According to r2SCAN+rVV10, Ni(OH)2 (space group Cm) has a net magnetization of 0.00 μB per atom.
According to r2SCAN+rVV10, AgBa2SbO6 (space group I4/m) has a heat of formation of -1.98 eV/atom.
At the PBEsol+DMFT at 600 K level, MnV2O5 (space group Cmcm) (double counting: following, kelvin: 600) shows a smaller of the magnetic-ion shares of the valence and conduction band edge states in DMFT, taken as 0 when no gap exists or a wide band sets it of 82 %.
According to HSE06, MgZr2I6 (space group P-3m1) has a computed Eg (direct) of 1.46 eV.
At the r2SCAN level, NaFeO2 (space group P41212) shows a mass density of 3.35 g/cc, an energy above the convex hull of competing phases of 10 meV per atom and a cohesion energy of 4.64 eV/atom. As measured, NaFeO2 (phase not stated) has a density of 4.05 g/cm³.
According to r2SCAN, Na2HgHfF8 (space group P222) has a net magnetization of 0.00 μB per atom.
At the r2SCAN level, Y2Pt2Pb (space group P4/mbm) shows a heat of formation of -1.14 eV/atom.
At the r2SCAN+D4 level, SbAs3Se6 (space group P1) shows an atomic volume of 27.3 Å^3/atom.